Calculated properties

We ran PET-OMat-S (machine-learned potential) on cubic BaTiO$_3$ (#221) and found that its compression modulus is 160 GPa. Measurements on it find a bulk modulus of 200 GPa (cubic perovskite).